{"compound": "initially bare Cu2O(111) surface at HCl coverage of 0.8 nm⁻²", "system": "1.24 nm^2 surface supercell", "method": "r2SCAN+rVV10", "remark": "a rebuilt layer, which a real surface needn't reach; from a provisional projection; its electronic state is in doubt", "mean Cl-Cu ICOHP for added Cl bonded to 2 Cu [eV]": -2.36, "mean ICOBI per Cl–Cu bond, added Cl with 2 Cu neighbours": 0.35}